Simulation summary

According to r2SCAN ΔSCF, Zn on Ga's site next to a vacancy of O in InGaZnO4 (P2/m) (Ga and Zn ordered in rows, charge +1, on the O site with 2 Ga at 1.88 to 2.15 Å and 2 Zn at 1.97 Å, atom: O with 1 Zn at 1.94 Å and 3 In at 2.19 to 2.22 Å, 1.9 Å from the defect) (remark: such values missed their lab check) has an O 1s XPS chemical shift vs. the equivalent site in the defect-free crystal of 0.20 eV, an O 1s XPS chemical shift vs. the mean of all oxygen sites in the defect-free crystal of 0.09 eV, an initial-state component of the oxygen 1s XPS chemical shift, referenced to the same crystallographic site in the defect-free host of 0.29 eV and a screening contribution to the O 1s binding-energy shift with respect to the corresponding site in the pristine crystal of -0.09 eV.